First-principles data

| compound | symmetry | system | functional | computed widest gap in the density of states around E_F [eV] | computed energy separation between the highest filled and lowest empty states [eV] |
|---|---|---|---|---|---|
| Cd2HgSe2Te | Imm2 | S substituting for Te, 1 in 5 | HSE06 | 0.803 | 0.803 |